First-principles data

monoclinic Ta5Ti3Ca6N14 (#10)
functional: r2SCAN meta-GGA
bulk modulus B_0: 218 GPa

spinel magnesium gallate (#227), temperature: 300
functional: Boltzmann equation in r2SCAN
directionally averaged lattice thermal conductivity κ_L at 300 K from the r2SCAN phonon BTE: 22.40 W/m·K
minimum principal component of κ_ph(300 K) from the BTE at the r²SCAN level: 22.40 W/m·K
κ_L anisotropy (max/min) at 300 K from the r²SCAN phonon BTE: 1.00
average relative linewidth ⟨Γ/ω⟩ at 300 K from the r2SCAN phonon Boltzmann equation: 1.43 %
fraction of the phonon thermal conductivity carried by interband tunneling at 300 K (r2SCAN BTE): 3.59 %
lab value: thermal conductivity 16.26 W/(m K) (spinel, single crystal, 298 K)

triclinic ClF8P (01-2) (#2)
functional: r2SCAN+rVV10
surface energy γ: 0.18 J/m^2

Mn3Al (Pm-3m)
functional: r2SCAN meta-GGA
maximum atomic magnetic moment μ_max: 3.48 Bohr magnetons
μ_0M: 0.00 T
absolute value of the spin polarization at E_F: 0.00 %
energy of the lowest non-ferromagnetic order relative to the ferromagnetic state: -70 meV per magnetic atom

LiCrTe2 (I41/amd)
functional: r2SCAN meta-GGA
net spin moment: 0.77 μB per atom

wurtzite aluminum antimonide, temperature: 300
functional: Boltzmann equation in r2SCAN+rVV10
average lattice thermal conductivity at 300 K (r2SCAN+rVV10): 45.5 W/m·K
minimum principal component of κ_ph(300 K) from the BTE at the r²SCAN level: 44.17 W/m·K
κ_L anisotropy (max/min) at 300 K from the r²SCAN phonon BTE: 1.04
average relative linewidth ⟨Γ/ω⟩ at 300 K from the r2SCAN phonon Boltzmann equation: 0.20 %
fraction of the phonon thermal conductivity carried by interband tunneling at 300 K (r2SCAN BTE): 0.04 %
lab value: AlSb (cubic, F-43m): thermal conductivity 0.57 W/(cm K), or 57 W/(m K) (300 K)

Sr2CdTeO6 (P21/c)
functional: an optimally tuned hybrid (PBE-based)
tuned fraction of short-range exact exchange: 25.2 %
quadratic spread of the Wannier function used to tune the functional: 1.06 Å²

hexagonal Sr5P3H (#193)
functional: DD-RSH-CAM with spin-orbit coupling
calculated DD-RSH-CAM minimum direct gap minus fundamental gap: 0.10 eV

FeVO3 (R32)
functional: r2SCAN+U with independent particles and r2SCAN+U's gap
polarization-dependent absorption edge shift: 0.00 eV
independent-particle electronic dielectric constant: 10.19
α(589 nm): 13.20 per μm
photovoltaic efficiency limit for an absorber thickness of 30 nm: 2.0 %

trigonal Mg2BaP2 (#164)
functional: r2SCAN with independent particles and G0W0's gap, at 589 nm
Δn at 589 nm (for hν < direct E_g): 0.061
refractive index n at 589 nm (below the direct band gap): 2.85

orthorhombic Pt2PdTa (010) (#59)
functional: r2SCAN meta-GGA
surface energy γ: 2.00 J/m^2

α-sodium thiophosphate (110)
functional: r2SCAN+rVV10
surface energy γ: 0.45 J/m^2

cubic ruthenium diselenide (RuSe2) (#205)
functional: r2SCAN meta-GGA
G-modulus: 103 GPa
tensile modulus: 252 GPa

orthorhombic germanium telluride
functional: HSE06 with spin-orbit coupling
difference between the direct and fundamental band gaps (HSE06+SOC): 0.00 eV
decrease in the HSE06 bandgap on including SOC: 0.07 eV

LiLaMg2 (P4/nmm)
functional: r2SCAN meta-GGA
bulk modulus B_0: 33 GPa

cubic Ti2BiSrO6 (#225)
functional: r2SCAN meta-GGA
minimum principal-axis plasma energy ħω_p,min: 3.76 eV
middle principal plasma frequency normalised by the highest: 1
planar-surface α_s: 63 %
visible light transmission (VLT) at 10 nm film thickness: 90 %
plasmonic quality factor −ε_1/ε_2 at 633 nm: 0.00
reflectance at 633 nm: 9 %